Computed values

| Crystal | Symmetry | System | Method | Remark | Substitutional energy [eV] |
|---|---|---|---|---|---|
| GeSi3C3Sn | P1 | N substituting for C (site 6 of 6), 1 in 12 | hybrid DFT (HSE06) | - | -0.31 |
| B3Si | Imma | Rh substituting for Si (site 1 of 2), 1 in 8 | r²SCAN+rVV10 | - | 1.33 |
| InSb-IV | No. 63 | silver substituting for indium (Ag_In) (site 2 of 2), 1 of 12 replaced | GAM | doubtful: it includes the strain energy of another functional's geometry | 0.44 |
| Ag2ZnGeTe4 | No. 121 | bromine substituting for tellurium (Br_Te), 1 of 16 replaced | DFT (r2SCAN) | - | -0.33 |